Calculated properties

vdW-DF gives CdTaO3 (Pm-3m) (in the HgTaO3 lattice) a D(E) averaged from about 0.2 eV below to about 0.2 eV above EF of 0.421 states/eV per atom.
r2SCAN predicts that TiTaS2Te2 (P-6m2) (under 1 GPa pressure) has a D(E) averaged from about 0.2 eV below to about 0.2 eV above EF of 0.712 states/eV per atom.
r²SCAN+rVV10 gives CsCuSnN2 (P-4m2) (remark: doubtful) a D(E) averaged from about 0.2 eV below to about 0.2 eV above EF of 0.188 states/eV per atom.
PBE gives half-Heusler DyPtBi (remark: not the ground state) a D(E) averaged from about 0.2 eV below to about 0.2 eV above EF of 2.684 states/eV per atom, an average Fermi velocity of 0.582 10⁵ m/s, a spin polarization near the Fermi level of -91.46 % and a largest atomic spin magnetic moment of 4.662 μ_B.
r²SCAN+rVV10 predicts that LaNiSi (I41md) has a D(E) averaged from about 0.2 eV below to about 0.2 eV above EF of 0.727 states/eV per atom.
PBE gives GaAlNAs (R3m) a D(E) averaged from about 0.2 eV below to about 0.2 eV above EF of 0.144 states/eV per atom and an average Fermi velocity of 3.977 10⁵ m/s.
r2SCAN gives SbBP2 (P3m1) a D(E) averaged from about 0.2 eV below to about 0.2 eV above EF of 0.237 states/eV per atom and an average Fermi velocity of 12.54 10⁵ m/s.
PBEsol predicts that an ultrathin sheet of TaSnSe4 (εxx = +3%, other strain components zero, x ∥ shortest lattice vector) has a D(E) averaged from about 0.2 eV below to about 0.2 eV above EF of 0.447 states/eV per atom, an E_strain of 6.186 meV/atom and an in-plane uniaxial stress (+ tensile, − compressive) of 1.447 N/m.
LAK predicts that PtCoGeSi (Pmc21) has a D(E) averaged from about 0.2 eV below to about 0.2 eV above EF of 0.182 states/eV per atom.
PBEsol predicts that SrNi2As2 (I4/mmm) has a D(E) averaged from about 0.2 eV below to about 0.2 eV above EF of 0.642 states/eV per atom.
LDA predicts that CuZn3Sn2 (Pmm2) has a D(E) averaged from about 0.2 eV below to about 0.2 eV above EF of 0.298 states/eV per atom.
PBEsol predicts that TaNb2P3 (P-3m1) has a D(E) averaged from about 0.2 eV below to about 0.2 eV above EF of 0.725 states/eV per atom.
revPBE predicts that CeIr2Ga2 (I4/mmm) (remark: doubtful) has a D(E) averaged from about 0.2 eV below to about 0.2 eV above EF of 1.149 states/eV per atom and a spin polarization near the Fermi level of 46.86 %.
PBE gives Ag3Cu3Al2 (R-3m) ((0001) plane strained biaxially by -3.6%) (remark: doubtful: the k-mesh, or the interpolation on it, may be too coarse) a D(E) averaged from about 0.2 eV below to about 0.2 eV above EF of 0.265 states/eV per atom.
revTPSS gives MnCoPd6 (P4/mmm) a D(E) averaged from about 0.2 eV below to about 0.2 eV above EF of 0.908 states/eV per atom, a spin polarization near the Fermi level of -24.57 % and a largest atomic spin magnetic moment of 3.969 μ_B.
PBEsol predicts that La2FeVS6 (Fm-3m) has a D(E) averaged from about 0.2 eV below to about 0.2 eV above EF of 0.883 states/eV per atom, a spin polarization near the Fermi level of 17.10 % and a largest atomic spin magnetic moment of 1.982 μ_B.
WC predicts that TiNbAlC (P-6m2) (+3% uniaxial strain along [0001]) has a D(E) averaged from about 0.2 eV below to about 0.2 eV above EF of 0.343 states/eV per atom.
WC predicts that Fe2Sb (P4/nmm) has a D(E) averaged from about 0.2 eV below to about 0.2 eV above EF of 0.841 states/eV per atom, a spin polarization near the Fermi level of -30.62 % and a largest atomic spin magnetic moment of 2.454 μ_B.
PBE predicts that Pt2GeSi (Pmc21) (+4.5% shear strain between [100] and [001]) has a D(E) averaged from about 0.2 eV below to about 0.2 eV above EF of 0.251 states/eV per atom, an E_strain of 5.004 meV/atom and a shear stress of 2.207 GPa.
r2SCAN predicts that an ultrathin sheet of TaNbMo2Se8 (-0.75% in-plane uniaxial strain perpendicular to the shortest lattice vector) has a D(E) averaged from about 0.2 eV below to about 0.2 eV above EF of 0.496 states/eV per atom, an E_strain of 0.647 meV/atom and an in-plane uniaxial stress (+ tensile, − compressive) of -0.774 N/m.
PBEsol predicts that PbMn4SeTe4 (R3m) has a D(E) averaged from about 0.2 eV below to about 0.2 eV above EF of 0.583 states/eV per atom, a spin polarization near the Fermi level of -61.33 % and a largest atomic spin magnetic moment of 4.331 μ_B.
PBE predicts that fluorite-type NiSi2 has a D(E) averaged from about 0.2 eV below to about 0.2 eV above EF of 0.295 states/eV per atom and an average Fermi velocity of 6.619 10⁵ m/s.
PBEsol gives CoNi2Cu2 (R3m) (+1.5% biaxial strain in the (0001) plane, other dimensions held) a D(E) averaged from about 0.2 eV below to about 0.2 eV above EF of 0.997 states/eV per atom, a spin polarization near the Fermi level of -52.78 %, a largest atomic spin magnetic moment of 1.688 μ_B, an E_strain of 7.155 meV/atom and an avg. in-plane stress (+ = tension) of 6.775 GPa.
r2SCAN gives BC2As (Pmm2) ((100) plane strained biaxially by +1%) a D(E) averaged from about 0.2 eV below to about 0.2 eV above EF of 0.014 states/eV per atom.
rev-vdW-DF2 gives Ru2NbVN4 (Cm) ((001) plane strained biaxially by +2.4%) a D(E) averaged from about 0.2 eV below to about 0.2 eV above EF of 0.563 states/eV per atom.
PBEsol gives AlGa3N3As (Cm) a D(E) averaged from about 0.2 eV below to about 0.2 eV above EF of 0.065 states/eV per atom.
PBEsol gives cubic ReO3 (remark: doubtful) a D(E) averaged from about 0.2 eV below to about 0.2 eV above EF of 0.221 states/eV per atom.
PBE+D3(BJ) predicts that SnGeS2Te2 (Pm) (at 3 GPa) has a D(E) averaged from about 0.2 eV below to about 0.2 eV above EF of 0.477 states/eV per atom.
MS2 gives NbN (Fm-3m) a D(E) averaged from about 0.2 eV below to about 0.2 eV above EF of 0.433 states/eV per atom and an average Fermi velocity of 8.913 10⁵ m/s.
PBE+D3(BJ) gives VSnSe4 (P3m1) ((0001) plane strained biaxially by -1%) a D(E) averaged from about 0.2 eV below to about 0.2 eV above EF of 0.394 states/eV per atom, a spin polarization near the Fermi level of 68.23 %, a largest atomic spin magnetic moment of 1.273 μ_B, an E_strain of 1.609 meV/atom and an avg. in-plane stress (+ = tension) of -1.203 GPa.
PBE gives ordered Ti0.5Zr0.5C (P4/mmm) (in the TiTaC2 lattice) a D(E) averaged from about 0.2 eV below to about 0.2 eV above EF of 0.152 states/eV per atom, an average Fermi velocity of 4.932 10⁵ m/s, a Voigt–Reuss–Hill shear modulus of 203.2 GPa, an isotropic Young's modulus in the Voigt–Reuss–Hill (VRH) scheme of 503.4 GPa, a single-crystal elastic constant C11 of 576.6 GPa and a single-crystal elastic constant C12 of 237.7 GPa.
PBEsol predicts that LaNiO3 (Pm-3m) (at 3 GPa) (remark: doubtful) has a D(E) averaged from about 0.2 eV below to about 0.2 eV above EF of 0.249 states/eV per atom.